DFT results

SevenNet-l3i5 (machine-learned potential) predicts that Li3Ta2NbO9 (P-3m1) (remark: without LO-TO splitting) has a highest optical phonon frequency at Γ of 959 cm^-1.
optB88-vdW predicts that MoHfS4 (P-6m2) (on the lattice of MoReS4) has a DOS within ~0.2 eV of E_F of 0.145 states/eV per atom.
LDA gives NbWS2Se2 (Pm) (+0.75% uniaxial strain along [010]) a DOS within ~0.4 eV of E_F of 0.382 states/eV per atom.
PBE gives In2GaAlAs4 (Pmm2) a hole effective mass m_h* harmonically averaged over directions of 0.080 m0.